Computed values

- Pb2AuNi in P-3m1, under biaxial strain of -3.6% in the (10-10) plane: vdW-DF2 lowest optical phonon frequency at Γ (imaginary shown as negative) 44.24 cm-1
- wurtz-stannite CdAg2SiS4, under biaxial strain of +1.2% in the (010) plane: r2SCAN meta-GGA lowest optical phonon frequency at Γ (imaginary shown as negative) 32.86 cm-1, mean electronic dielectric constant ε∞ 5.769, orientationally averaged refractive index in the long-wavelength limit 2.402
- RhAlLi2O4 in P2/m: SevenNet-0 (machine-learned potential) lowest optical phonon frequency at Γ (imaginary shown as negative) 147.6 cm-1
- beta-gallium sesquioxide: r2SCAN+D4 lowest optical phonon frequency at Γ (imaginary shown as negative) 111.7 cm-1, mean electronic dielectric constant ε∞ 3.759, orientationally averaged refractive index in the long-wavelength limit 1.939 [experiment: electronic permittivity = 3.7 (square of refractive index), refractive index = 1.95 (β, at 800 nm, approximate, anisotropy very small)]
- Ti2SSe2Te in P3m1: rVV10 lowest optical phonon frequency at Γ (imaginary shown as negative) 22.06 cm-1
- CaAu2AgZn2 in P-3m1: HSE03 lowest optical phonon frequency at Γ (imaginary shown as negative) 54.84 cm-1
- WIn6O12 in R-3, -2.4% strain applied along the [0001] axis: DFT (PBEsol) lowest optical phonon frequency at Γ (imaginary shown as negative) 85.65 cm-1, mean electronic dielectric constant ε∞ 5.432, orientationally averaged refractive index in the long-wavelength limit 2.331, signed birefringence (nε − nω) -0.076
- NiCuCa2Ge2 in P-4m2: PET-OMat-S (machine-learned potential) lowest optical phonon frequency at Γ (imaginary shown as negative) 66.78 cm-1
- Te2Se in R3m: rev-vdW-DF2 lowest optical phonon frequency at Γ (imaginary shown as negative) 89.07 cm-1
- Y10PN in P2/m: PET-OMat-S (machine-learned potential) lowest optical phonon frequency at Γ (imaginary shown as negative) 35.36 cm-1
- Mg3In2 in P-3m1: DFT (PBEsol) lowest optical phonon frequency at Γ (imaginary shown as negative) 59.16 cm-1
- SrBa3O4 in Cmmm: SOGGA lowest optical phonon frequency at Γ (imaginary shown as negative) 48.39 cm-1, mean electronic dielectric constant ε∞ 4.266, orientationally averaged refractive index in the long-wavelength limit 2.066
- Al3Ga2Ta in P-4m2: HSE06 hybrid DFT lowest optical phonon frequency at Γ (imaginary shown as negative) 96.53 cm-1
- Au4Si in I-42m: PET-OMat-S (machine-learned potential) lowest optical phonon frequency at Γ (imaginary shown as negative) 26.07 cm-1
- Sn5S2Se2Te in R3m, under biaxial strain of -2.4% in the (10-10) plane: DFT (PBEsol) lowest optical phonon frequency at Γ (imaginary shown as negative) 16.77 cm-1
- spinel nickel orthogermanate: HISS lowest optical phonon frequency at Γ (imaginary shown as negative) 172.1 cm-1
- Al2HgTe4 in P-42m: DFT (PBEsol) lowest optical phonon frequency at Γ (imaginary shown as negative) 39.42 cm-1, average κL at 300 K 2.195 W m⁻¹ K⁻¹, lattice thermal conductivity perpendicular to the c axis at 300 K 2.540 W m⁻¹ K⁻¹, c-axis lattice thermal conductivity at 300 K 1.504 W m⁻¹ K⁻¹, mean phonon thermal conductivity κph at 300 K, excluding phonon-isotope scattering 2.225 W m⁻¹ K⁻¹
- Zn3YP3 in P63/mmc: DFT (PBEsol) lowest optical phonon frequency at Γ (imaginary shown as negative) -33.40 cm-1
- GaZn2AgTe4 in I-42m: DFT-LDA lowest optical phonon frequency at Γ (imaginary shown as negative) 41.32 cm-1
- AuIn in C2/m: DFT (PBEsol) lowest optical phonon frequency at Γ (imaginary shown as negative) 102.7 cm-1
- Sr2SCl2 in P-3m1: r2SCAN+D3(BJ) (remark: doubtful: it relaxed to a cell whose proportions differ from the given one's by over 8%) lowest optical phonon frequency at Γ (imaginary shown as negative) 80.61 cm-1
- GaAl2NP2 in Imm2, at 6 GPa: DFT (PBEsol) lowest optical phonon frequency at Γ (imaginary shown as negative) 118.4 cm-1, average κL at 300 K 31.07 W m⁻¹ K⁻¹, mean phonon thermal conductivity κph at 300 K, excluding phonon-isotope scattering 31.69 W m⁻¹ K⁻¹
- Zr3TiO in Pm-3m: PBEsol+U lowest optical phonon frequency at Γ (imaginary shown as negative) 163.4 cm-1
- CrCa2O4 in I4/mmm: DFT (PBEsol) lowest optical phonon frequency at Γ (imaginary shown as negative) 144.2 cm-1
- copper aluminium ditelluride (CuAlTe2) in R-3m: DFT (PBEsol) lowest optical phonon frequency at Γ (imaginary shown as negative) 57.54 cm-1, phonon-limited basal-plane resistivity at 300 K 47.90 μΩ cm, ρc (phonon-limited, 300 K) 40.28 μΩ cm, EPC constant λ 0.880, electron mean free path λ (300 K) 3.323 nm
- Rh3Nb in Pm-3m, under biaxial strain of +3% in the (110) plane: HSE12 lowest optical phonon frequency at Γ (imaginary shown as negative) 102.4 cm-1
- Bi2SbS in R-3m: DFT (PBEsol) lowest optical phonon frequency at Γ (imaginary shown as negative) 46.99 cm-1
- ZrBi2BaO6 in R-3: DFT-LDA lowest optical phonon frequency at Γ (imaginary shown as negative) 59.97 cm-1
- AuMoTi2 in P4/mmm: HSEsol lowest optical phonon frequency at Γ (imaginary shown as negative) 120.6 cm-1
- CrB-type YGe, +1.6% equibiaxial strain in (001), other strain components zero: PET-OMAD-S (machine-learned potential) lowest optical phonon frequency at Γ (imaginary shown as negative) 100.5 cm-1
- ω-Nb in P6/mmm, -1.5% uniaxial strain along [1-100]: EAM (force field) lowest optical phonon frequency at Γ (imaginary shown as negative) -183.3 cm-1
- CsCaSb in P4/nmm: PET-OMat-S+D3(BJ) (machine-learned potential) lowest optical phonon frequency at Γ (imaginary shown as negative) 46.78 cm-1, average κL at 300 K 1.605 W m⁻¹ K⁻¹, lattice thermal conductivity perpendicular to the c axis at 300 K 1.953 W m⁻¹ K⁻¹, c-axis lattice thermal conductivity at 300 K 0.910 W m⁻¹ K⁻¹, mean phonon thermal conductivity κph at 300 K, excluding phonon-isotope scattering 1.625 W m⁻¹ K⁻¹